clean TiN(100) surface, reaction [C4H3S]* + Mo(CO)6 → [C4H3S]Mo(CO)5* + CO at a full inhibitor layer of thiophene (bound by thiophene → C4H3S* + ½ H2; 3.9 per nm²), 1.78 nm² slab cell, gas phase at 10 Pa; transition-state theory on optB88-vdW//r2SCAN+rVV10 (remark: not checked against measurements; with estimated vibrations); log10 of the fraction of impinging molecules that react at 250 °C -11.2